Computed values

At the ωB97X-D3(BJ) level, the gas-phase oxidative-addition pathway from Ru(CH$_{2}$CHCH$_{2}$)$_{2}$ + Si$_{2}$H$_{6}$ to Ru(CH$_{2}$CHCH$_{2}$)$_{2}$(SiH$_{3}$)$_{2}$ shows a S(TS) − ΣS(isolated starting reactants) at 298 K and 1 bar for step 2 of 2 on the singlet path of -185.5 J/(mol K) and a zero-point energy contribution to the transition-state enthalpy relative to the separated reactants (singlet pathway, step 2 of 2) of 12.5 kJ mol⁻¹.
At the optB88-vdW//rev-vdW-DF2 level, the reaction H2* → 2 H* on Al/Co-terminated CoAl(110) precovered with 7.7 Cl per nm² (0.91 nm² cell) (remark: the same calculation in rev-vdW-DF2 missed its lab check on clean surfaces' barriers; the program warned about an electronic state; the clean surface's value is doubtful; it binds differently on the clean surface) shows a transition-state energy relative to that on the clean surface, both referenced to the gas phase of 1.19 eV.
At the RPBE//rev-vdW-DF2 level, the dissociation of adsorbed HCOOH into adsorbed HCOO and H on CH$_{2}$CHCH$_{2}$-precovered Ru(0001) (2.9 CH$_{2}$CHCH$_{2}$ per nm²) (1.02 nm² surface supercell) shows an E$_{a}$ from the adsorbed reactant of 0.14 eV, a reverse activation energy relative to the separately adsorbed products of 1.10 eV and a transition-state energy relative to that on the clean surface, both referenced to the gas phase of -0.02 eV.
According to r2SCAN+rVV10//rev-vdW-DF2, the reaction Cu(dmap)2* + H* → Cu(dmap)* + Hdmap* on Al/Cu-terminated η2-CuAl(001) (axes b < c < a) (Hdmap: 1-dimethylamino-2-propanol, dmap: 1-dimethylamino-2-propoxide) (remark: this method puts whole depositions too far uphill) has a reaction energy relative to isolated adsorbed species, without coadsorbate interactions of 0.43 eV.